DFT-r2SCAN run on Ca2 Ge3 Pd4 Sc1 (#115) finished: lattice parameter a = 4.218 Å, unit-cell edge length c = 10.85 Å, mass per unit volume = 6.609 g/cc, mean NN distance = 2.652 Å
DFT-HSE06 run on Cu1 Ga1 Mg2 Se4 (#42) finished: lattice parameter a = 8.211 Å, lattice constant b = 8.213 Å, unit-cell edge length c = 11.49 Å, mass per unit volume = 4.265 g/cc, mean NN distance = 2.467 Å
DFT-PBEsol run on Co1 Ru5 Sn6 (#12), under biaxial strain of -1.2% in the (001) plane finished: lattice parameter a = 10.74 Å, lattice constant b = 8.527 Å, unit-cell edge length c = 5.520 Å, mass per unit volume = 9.422 g/cc, mean NN distance = 2.635 Å, shortest bond length from Ru to its first coordination sphere = 2.580 Å
DFT-PBEsol run on Fe1 Pb1 Sn1 (#46) finished: lattice parameter a = 5.351 Å, lattice constant b = 6.628 Å, unit-cell edge length c = 6.618 Å, mass per unit volume = 10.80 g/cc, mean NN distance = 2.755 Å
DFT-PBEsol run on Ba1 Co1 Zn3 (#221) finished: lattice parameter a = 4.683 Å, mass per unit volume = 6.344 g/cc, mean NN distance = 2.536 Å
DFT-HSE06 run on LiCdInSe3 (Cm) finished: lattice parameter a = 14.11 Å, lattice constant b = 4.237 Å, unit-cell edge length c = 6.027 Å, mass per unit volume = 4.799 g/cc, mean NN distance = 2.562 Å, interaxial angle β in the conventional cell = 115.2 deg
DFT-r2SCAN run on C5 Si2 Ta2 Ti1 (#156), external pressure of 15 GPa finished: lattice parameter a = 3.162 Å, unit-cell edge length c = 13.41 Å, mass per unit volume = 7.519 g/cc, mean NN distance = 1.936 Å, shortest bond length from Ta to its first coordination sphere = 2.009 Å, longest Ta–X distance (X = first-shell neighbor) = 2.052 Å
DFT-PBEsol run on BaSrZr2O6 (I-42m) finished: lattice parameter a = 5.812 Å, unit-cell edge length c = 8.364 Å, mass per unit volume = 5.918 g/cc, mean NN distance = 2.209 Å